Computed values

1. antifluorite Li2S, shear strain of +3% between the [110] and [001] directions: HSE06 calculated min. direct gap 5.386 eV